Calculated properties

When trichloro(cyclopentadienyl)hafnium adsorbed on a full inhibitor layer of bis(dimethylamino)dimethylsilane (bound by SiMe2(NMe2)2 + H* → SiC4H12N* + C2H7N; 2.1 per nm²) on amorphous SiO2 surface with an OH density of 4.1 nm⁻² (lateral cell area 1.45 nm², under 10 Pa of gas) is calculated with transition-state theory on rev-vdW-DF2//r2SCAN+rVV10 (remark: not checked against measurements; one patch of a glass that a learned potential made; the slab has a lower form; with estimated vibrations), the log10 of the equilibrium fractional coverage by the intact molecule, ignoring reactions (250 °C) is -7.9.